First-principles data

When nickel gallium oxide (#91) (at 600 K) is calculated with r2SCAN+U, the frequency below which heat is carried (50%) is 69 cm-1 and the frequency below which heat is carried (90%) is 152 cm-1.

We ran r2SCAN with spin–orbit coupling on zinc germanium diarsenide (#115) (remark: The undoped crystal's own electrons and holes change the coefficient by 10 μV/K or more up to 10²⁰ per cm³ at 300 K, up to 10²⁰ at 600 K and up to 10²⁰ at 900 K, and the second set's often at heavier doping and lower temperature too. Those values, of which some even have their sign reversed, hang on the overlap, and on giving electrons and holes the same relaxation time. r2SCAN can close a real gap) and found that its undoped carriers of each sign (300 K) is 3.8e+19 per cm³, its undoped carriers of each sign (600 K) is 5.2e+19 per cm³ and its undoped carriers of each sign (900 K) is 7.5e+19 per cm³.